Hf2IrSi2 [C2/m], Bi at the Si position (Bi_Si), site fraction 1/12 | r2SCAN meta-GGA | substitutional energy 4.16 eV
B4Mg [Pnma], Fe at the B position (Fe_B) (6-fold site), site fraction 1/32 | r2SCAN+rVV10 | substitutional energy 3.28 eV